Computed values

According to MACE-MPA-0 (machine-learned potential), the hafnium aluminum carbide Hf4Al3C6 [P6_3/mmc] has a bulk modulus of 236 GPa.
According to BLYP, Au5CoSn2 [Pmm2] (at 2.5 GPa) has a density of states at the Fermi level of 0.690 states/eV per atom, a spin polarisation near the Fermi level of -54.57 % and a largest spin moment on one atom of 1.489 μB.